{"compound": "intermetallic Mg2ScZn", "space_group": "No. 216", "system": "neutral magnesium vacancy (V_Mg) (next to 4 Mg and 4 Zn), 32-atom cell, from the pure elements", "method": "DFT-PBEsol", "remark": "doubtful", "defect formation energy [eV]": 0.78}
{"compound": "FrKAu4P2 (francium potassium gold phosphide)", "space_group": "No. 119", "system": "neutral francium vacancy (V_Fr), 32-atom cell, from the pure elements", "method": "PET-MAD-S 1.6 (machine-learned potential)", "defect formation energy [eV]": 1.52}
{"compound": "Mo2V2S3Te5", "space_group": "No. 156", "system": "neutral tellurium vacancy (Vac_Te) (site 5 of 5), 36-atom cell, from the pure elements", "method": "PET-OMat-S (machine-learned potential)", "remark": "doubtful: it includes the strain energy of another functional's geometry", "defect formation energy [eV]": 0.60}
{"compound": "Sr2In2Bi2As (strontium indium bismuth arsenide)", "space_group": "No. 12", "system": "neutral arsenic vacancy (V_As), 28-atom cell, from the pure elements", "method": "vdW-DF-cx", "remark": "doubtful: it includes the strain energy of another functional's geometry", "defect formation energy [eV]": 1.65}
{"compound": "intermetallic Mg3Pt2Au", "space_group": "No. 123", "system": "neutral platinum vacancy (V_Pt), 54-atom cell, from the pure elements", "method": "DFT-r2SCAN", "defect formation energy [eV]": 1.88}
{"compound": "intermetallic Ba2ZnGa3Al4", "space_group": "No. 115", "system": "neutral aluminum vacancy (V_Al) (site 2 of 3), 30-atom cell, from the pure elements", "method": "DFT-PBEsol", "defect formation energy [eV]": 1.13}
{"compound": "Hf3TiPd2", "space_group": "P4mm", "system": "neutral Pd vacancy (13-fold site), 24-atom cell, from the pure elements", "method": "r2SCAN+SOC", "remark": "doubtful: it includes the strain energy of another functional's geometry", "defect formation energy [eV]": 2.61}
{"compound": "In7AlAs5Sb3", "space_group": "No. 6", "system": "neutral indium vacancy (V_In) (site 7 of 7), 32-atom cell, from the pure elements", "method": "r2SCAN+D3(BJ)-ATM", "remark": "doubtful: it includes the strain energy of another functional's geometry", "defect formation energy [eV]": 2.97}